Simulation summary

In2GaPAs2 (Pm, no. 6), neutral P antisite on the As site (site 1 of 4), 24-atom cell, from the pure elements; vdW-DF3-opt2 (remark: doubtful: it includes the strain energy of another functional's geometry); defect formation energy: -0.10 eV
AlN (Fm-3m), Fe substituting for Al, 1 in 16; PBEsol (remark: doubtful); substitution energy: 3.50 eV
Nb2WTiO8 (Cmmm), (100) surface, 10.2 Å film; PET-MAD-S 1.6 (machine-learned potential); surface energy: 1.12 J/m2
Hf2Zr2PtCu (Pm, no. 6); PBEsol; volume: 18.8 Å³/atom
TiS2 (I4/m, no. 87), neutral S vacancy (site 2 of 2), 36-atom cell; MS0 (remark: doubtful: the moment doesn't fit the electron count, so bands are partly filled on this k-mesh); calculated widest gap near the Fermi level: 0.645 eV; calculated gap between filled and empty levels: 0.000 eV; vs experimental value: undoped TiS2 (CdI2 type, P-3m1): band gap = 0.3 eV (single crystal)
CaH2PbO2Br2 (Cm, no. 8); HSEsol; calculated band gap: 4.09 eV
MgY3Pd2CuAl2 (Amm2, no. 38), neutral Y vacancy (site 2 of 2), 36-atom cell, from the pure elements; PET-OMat-S (machine-learned potential); defect formation energy: 2.93 eV
InAlTe3 (Cmc21); r2SCAN+D3(BJ); shear modulus (Hill average): 11.20 GPa; Young's modulus (Hill average): 29.54 GPa; Poisson's ratio (Hill average): 0.318
CoAl5(10-10) surface (P-3m1, no. 164), 7.3 Å film; PBEsol+DMFT; largest lasting moment of a d shell in the paramagnet: 0.488 μB; largest instantaneous moment of a d shell: 1.428 μB; mass enhancement of the quasiparticles: 1.474
YTaN2O(1 1 0) surface (Pnma, no. 62), 9.2 Å film; r2SCAN; ionization energy: 5.49 eV
Sc2InN3 (P4/mmm, no. 123), neutral In vacancy, 48-atom cell; HSE06; calculated gap between filled and empty levels: 0.000 eV
Sc4Zn3Al (R-3m); PET-OMAD-S (machine-learned potential); volume: 18.2 Å³/atom